Calculated properties

LuInSe2 in R3m (-0.5% biaxial strain in the (0001) plane) was studied in HISS, where its frequency of the lowest Γ-point optical mode (negative values denote imaginary frequencies) equals 38.44 cm^-1.
Within SevenNet-l3i5 (machine-learned potential), Fe7Ni in R-3m is found to have a frequency of the lowest Γ-point optical mode (negative values denote imaginary frequencies) of 119.7 cm^-1.
InAlAsBi in P2221 (on the lattice of InAlAsSb) was studied in DFT-PBEsol, where its frequency of the lowest Γ-point optical mode (negative values denote imaginary frequencies) equals 15.29 cm^-1.
Within DFT-PBEsol, Cd₄Zn₄S₇Se in #156 (on the lattice of Mg4Zn4S7Se) is found to have a frequency of the lowest Γ-point optical mode (negative values denote imaginary frequencies) of 15.31 cm^-1.
Within DFT-HSE06, Cd₂Zn₃S₂Se₃ in #160 (+1% biaxial strain in the (11-20) plane) is found to have a frequency of the lowest Γ-point optical mode (negative values denote imaginary frequencies) of 31.88 cm^-1.
Within SevenNet-0+D3(BJ) (machine-learned potential), SnSbSe₃ in #148 (remark: doubtful: it relaxed to a cell whose proportions differ from the given one's by over 8%) is found to have a frequency of the lowest Γ-point optical mode (negative values denote imaginary frequencies) of -39.06 cm^-1.
Within DFT-r2SCAN, CsTl₂I₃ in #164 is found to have a frequency of the lowest Γ-point optical mode (negative values denote imaginary frequencies) of 27.60 cm^-1.
Z phase (TaCrN) was studied in MACE-MPA-0 (machine-learned potential), where its frequency of the lowest Γ-point optical mode (negative values denote imaginary frequencies) equals 74.64 cm^-1.